| Formula | Case | Functional | Remark | σ$_{ion}$ (total, electron impact, 8 eV) [Å²] | σ$_{ion}$ (total, electron impact, 10 eV) [Å²] | σ$_{ion}$ (total, electron impact, 12 eV) [Å²] | σ$_{ion}$ (total, electron impact, 15 eV) [Å²] | σ$_{ion}$ (total, electron impact, 20 eV) [Å²] | σ$_{ion}$ (total, electron impact, 30 eV) [Å²] |
|---|---|---|---|---|---|---|---|---|---|
| gaseous HfI(NMe2) | name: (dimethylamido)iodohafnium | binary-encounter-Bethe (BEB) theory on Hartree-Fock orbitals with an ωB97M-V threshold | not checked against measurements; Hartree-Fock's electronic state may differ from DFT's | 0.352 | 1.13 | 2.82 | 5.46 | 9.42 | 14.3 |
| gaseous SiH2(OEt) | name: ethoxodihydridosilicon | binary-encounter-Bethe (BEB) theory on Hartree-Fock orbitals with an ωB97M-V threshold | not checked against measurements | 0.0232 | 0.341 | 0.624 | 1.45 | 3.64 | 7.08 |
| gaseous Ru(CO)2(PF3) | name: dicarbonyl(trifluorophosphine)ruthenium | binary-encounter-Bethe (BEB) theory on Hartree-Fock orbitals with an ωB97M-V threshold | not checked against measurements; Hartree-Fock's electronic state may differ from DFT's | 0.00810 | 0.379 | 1.05 | 2.17 | 4.22 | 8.79 |
| gaseous Ru(CO)3(NH3) | name: amminetricarbonylruthenium | binary-encounter-Bethe (BEB) theory on Hartree-Fock orbitals with an ωB97M-V threshold | not checked against measurements; Hartree-Fock's electronic state may differ from DFT's | 0.243 | 1.05 | 2.06 | 3.41 | 6.06 | 11.1 |
| gaseous Ir(Me-amd)(C2H4) | name: (N,N'-dimethylacetamidinato)(ethylene)iridium | binary-encounter-Bethe (BEB) theory on Hartree-Fock orbitals with an ωB97M-V threshold | not checked against measurements; Hartree-Fock's electronic state may differ from DFT's | 0.416 | 1.39 | 2.93 | 5.61 | 11.0 | 19.0 |
| gaseous Ir(allyl) | name: (allyl)iridium | binary-encounter-Bethe (BEB) theory on Hartree-Fock orbitals with an ωB97M-V threshold | not checked against measurements; Hartree-Fock's electronic state may differ from DFT's | 0.255 | 1.05 | 2.42 | 4.54 | 7.85 | 12.2 |
| gaseous Ru(CO)2(CNMe) | name: dicarbonyl(methyl isocyanide)ruthenium | binary-encounter-Bethe (BEB) theory on Hartree-Fock orbitals with an ωB97M-V threshold | not checked against measurements; Hartree-Fock's electronic state may differ from DFT's | 0.397 | 1.20 | 2.27 | 3.74 | 6.81 | 12.0 |
| gaseous Sb(SH) | name: (sulfanyl)antimony | binary-encounter-Bethe (BEB) theory on Hartree-Fock orbitals with an ωB97M-V threshold | not checked against measurements | 0.0135 | 0.516 | 1.49 | 3.14 | 5.41 | 7.91 |
| gaseous Rh(CO) | name: carbonylrhodium | binary-encounter-Bethe (BEB) theory on Hartree-Fock orbitals with an ωB97M-V threshold | not checked against measurements; Hartree-Fock's electronic state may differ from DFT's | 0.00977 | 0.265 | 0.859 | 1.92 | 3.55 | 5.99 |
| gaseous CuCp(NH3) | name: ammine(cyclopentadienyl)copper | binary-encounter-Bethe (BEB) theory on Hartree-Fock orbitals with an ωB97M-V threshold | not checked against measurements; Hartree-Fock's electronic state may differ from DFT's | 0.580 | 1.58 | 2.44 | 4.06 | 7.11 | 12.0 |
| gaseous MgI | name: magnesium monoiodide | binary-encounter-Bethe (BEB) theory on Hartree-Fock orbitals with an ωB97M-V threshold | not checked against measurements | 0.182 | 0.880 | 2.39 | 4.53 | 6.83 | 8.88 |
| gaseous ZrCp(NMe2) | name: (cyclopentadienyl)(dimethylamido)zirconium | binary-encounter-Bethe (BEB) theory on Hartree-Fock orbitals with an ωB97M-V threshold | not checked against measurements; Hartree-Fock's electronic state may differ from DFT's | 1.02 | 2.32 | 3.99 | 6.42 | 11.2 | 18.1 |
| gaseous Al(MeCp)Me | name: methyl(methylcyclopentadienyl)aluminium | binary-encounter-Bethe (BEB) theory on Hartree-Fock orbitals with an ωB97M-V threshold | not checked against measurements | 0.674 | 1.51 | 2.71 | 4.63 | 8.79 | 14.7 |
| gaseous B(OEt)2 | name: diethoxoboron | binary-encounter-Bethe (BEB) theory on Hartree-Fock orbitals with an ωB97M-V threshold | not checked against measurements | 0.0407 | 0.283 | 0.501 | 1.34 | 4.17 | 9.03 |
| gaseous Mo(NMe2)3 | name: tris(dimethylamido)molybdenum | binary-encounter-Bethe (BEB) theory on Hartree-Fock orbitals with an ωB97M-V threshold | not checked against measurements; Hartree-Fock's electronic state may differ from DFT's | 0.0973 | 0.660 | 1.84 | 4.26 | 10.1 | 19.0 |
| gaseous NbO(OMe) | name: methoxooxoniobium | binary-encounter-Bethe (BEB) theory on Hartree-Fock orbitals with an ωB97M-V threshold | not checked against measurements; Hartree-Fock's electronic state may differ from DFT's | 0.145 | 0.526 | 0.941 | 1.98 | 4.03 | 7.01 |